Simulation summary

Crystal & Case & Method & Remark & Interatomic distance of the Br-O bond (adsorbate to substrate) [Å] & Perpendicular height above the outermost heavy atom of the adsorbate-free substrate [Å] \\
\hline
clean ($\bar{1}$11)-oriented monoclinic HfO$_2$ surface & Br atom (bonded to O of the surface) of reacted Br2 (split into Br (on Hf) and Br (on O)), coverage 0.76 per nm² & r²SCAN+rVV10 & other products may be lower & 1.82 & 1.7 \\